First-principles data

r2SCAN run on In-site Si near the a-HfO2/a-In2O3 interface, within non-crystalline In2O3, 3.1 Å from interface no. 1 (remark: one site in one model; shallow levels aren't counted; includes a wider rearrangement of the stack) finished: stable charge state at the a-In2O3 VBM = 3 e, thermodynamically stable charge state for E_F at the a-In2O3 CBM = 1 e